Computed values

Crystal  Case  Theory  Remark  Result
gaseous Ru(allyl)2(cod)  name: bis(allyl)(1,5-cyclooctadiene)ruthenium  B2GP-PLYP-D3(BJ)//ωB97X-D3(BJ)  not checked against measurements; the ion is at best metastable  adiabatic electron affinity including structural rearrangement of the anion -0.24 eV; anion VDE (rearranged anion structure) 1.52 eV
gaseous AlCl2(dmae)  name: dichloro(2-dimethylaminoethoxo)aluminium  B2GP-PLYP-D3(BJ)//ωB97X-D3(BJ)  not checked against measurements; the ion is at best metastable; a dipole-bound anion wouldn't show in this basis  adiabatic electron affinity -0.50 eV